Computed values

With transition-state theory on RPBE//r²SCAN+rVV10, we obtain for the etch step (*O)2SiF2 + HF(g) → (*O)SiF3 + *OH (HF breaking the Si-O back bond; once the site has reacted with 1 HF) on amorphous SiO2 surface with 1.4 free OH/nm² (Si center, neighbors before reaction F (1.58 Å), F (1.58 Å), O (1.59 Å) and O (1.61 Å), scission of the 1.59 Å bond, 1.45 nm² cell) (remark: r2SCAN+rVV10 missed its lab check on barriers; one patch of a glass that a learned potential made; one site of one small amorphous model; the surface is metastable, as it has a lower form) a log10 of the elementary-step rate per free surface site in s⁻¹ from the gas at p = 1 Torr and T = 25 °C of -16.5, a log10 of the elementary-step rate per free surface site in s⁻¹ from the gas at p = 1 Torr and T = 250 °C of -8.5 and a log10 of the elementary-step rate per free surface site in s⁻¹ from the gas at p = 1 Torr and T = 600 °C of -4.2.
With transition-state theory on rev-vdW-DF2//r²SCAN+rVV10, we obtain for the reaction GeH3SiH3(g) → GeH3* + SiH3* (dissociative adsorption) at the two atoms of one dimer (bare Si and bare Si) on otherwise H-passivated Si(001)-(2 × 1) surface (simulation cell of area 2.36 nm²) (remark: r2SCAN+rVV10 missed its lab check on barriers; a lower path may exist) a common logarithm of the reaction rate in s⁻¹ per open site under 1 Torr of reactant gas at 400 °C of -0.6, a common logarithm of the reaction rate in s⁻¹ per open site under 1 Torr of reactant gas at 600 °C of 0.0, a common logarithm of the reaction rate in s⁻¹ per open site under 1 Torr of reactant gas at 800 °C of 0.4, a common logarithm of the reaction rate in s⁻¹ per open site under 1 Torr of reactant gas at 1000 °C of 0.7, a common logarithm of the rate coefficient in s⁻¹ for reaction from the adsorbed state at T = 400 °C of 6.6 and a common logarithm of the rate coefficient in s⁻¹ for reaction from the adsorbed state at T = 600 °C of 7.9.
With transition-state theory on r²SCAN+rVV10, we obtain for the reaction N-SiH2(NEt2)* + NH2 → N-SiH2(NEtCHMe)* + NH3 (hydrogen abstraction by a radical; following N-H* + SiH2(NEt2)2 → N-SiH2(NEt2)* + HNEt2; the grafted Si is bonded to one NH of the surface) on (0001) face of β-Si3N4 bearing 6.0 NH2 and 6.0 NH per 100 Å² (simulation cell of area 1.50 nm²) (remark: not checked against measurements) a common logarithm of the reaction rate in s⁻¹ per open site under 1 Torr of reactant gas at 200 °C of 4.9, a common logarithm of the reaction rate in s⁻¹ per open site under 1 Torr of reactant gas at 300 °C of 4.8 and a common logarithm of the reaction rate in s⁻¹ per open site under 1 Torr of reactant gas at 400 °C of 4.7.
With transition-state theory on ωB97M-V//r²SCAN+rVV10 with a CCSD(T) cluster correction, we obtain for the etch step (*GeH)(*Si)2Si(OH) + HCl(g) → (*GeH)(*Si)SiCl(OH) + *SiH (HCl breaking the Si-Si back bond) on Si0.5Ge0.5(100), with OH on each dimer's Si and H on its Ge, on alternate sides of the row (at a site where one Si atom starts bonded to O at 1.66, Si at 2.35, Si at 2.37, Ge at 2.47 Å, 1.22 nm² cell) (remark: r2SCAN+rVV10 missed its lab check on barriers; a lower path may exist; one random arrangement of the alloy) a log10 of the gas-surface reaction rate per open site in s⁻¹ at 1 Torr and 25 °C, gas phase as the initial state of -19.0, a log10 of the gas-surface reaction rate per open site in s⁻¹ at 1 Torr and 250 °C, gas phase as the initial state of -9.7, a log10 of the gas-surface reaction rate per open site in s⁻¹ at 1 Torr and 600 °C, gas phase as the initial state of -4.6, a log10 of the unimolecular rate constant in s⁻¹ at 25 °C, adsorbed state to transition state of -15.5, a log10 of the unimolecular rate constant in s⁻¹ at 250 °C, adsorbed state to transition state of -3.5 and a log10 of the unimolecular rate constant in s⁻¹ at 600 °C, adsorbed state to transition state of 2.9.
Calculations on the etch step (*Ge)(*GeH)2Ge• + NF3(g) → (*Ge)(*GeH)2GeF + NF2(g) (the dangling bond taking F from NF3) on H-Ge(110) surface with each top Ge atom singly terminated (in-plane cell area of 1.36 nm²) with transition-state theory on r²SCAN+rVV10 (remark: this method missed its lab check on barriers; semilocal DFT tends to lower or remove radicals' barriers) yield a log10 of the elementary-step rate per free surface site in s⁻¹ from the gas at p = 1 Torr and T = 25 °C of 2.7, a log10 of the elementary-step rate per free surface site in s⁻¹ from the gas at p = 1 Torr and T = 250 °C of 2.8, a log10 of the elementary-step rate per free surface site in s⁻¹ from the gas at p = 1 Torr and T = 600 °C of 3.2, a common logarithm of the rate coefficient in s⁻¹ for crossing the barrier from the adsorbed state at 25 °C of 10.9 and a common logarithm of the rate coefficient in s⁻¹ for crossing the barrier from the adsorbed state at 250 °C of 11.7.